Calculated properties

HSE06 on r2SCAN geometries predicts that an O atom (bonded to 2 In, 1 Ga and 1 Zn; 2.73 Å from the defect) at an O vacancy holding one H (charge -1; as H on metal; the missing O was bonded to 1 In and 2 Zn; nearest metals Zn at 1.9 Å, In at 2.2 Å, Zn at 2.4 Å, Ga at 3.0 Å and Zn at 3.5 Å) in InGaZnO4 in the amorphous state (remark: such values missed their lab check; a learned potential made the glass; metals trap two of the electrons, and in HSE06 such forms are almost never as stable as charge +1) has a C_Q(¹⁷O) of 2.45 MHz.